{"compound": "In2AlP2As", "space_group": "P3m1", "system": "Ge-on-Al substitution (GeAl), 1 in 4", "method": "GGA-PBE", "remark": "doubtful: the moment doesn't fit the electron count, so bands are partly filled on this k-mesh", "total spin magnetic moment of the cell [μ_B]": 0.667, "largest single-site spin moment (m_max) [μ_B]": 0.077}
{"compound": "HgFeAl4S8", "space_group": "F-43m", "system": "neutral S vacancy (next to 3 Al and 1 Fe), 28-atom cell, from the pure elements", "method": "MACE-MPA-0 (machine-learned potential)", "formation enthalpy [eV]": 2.77}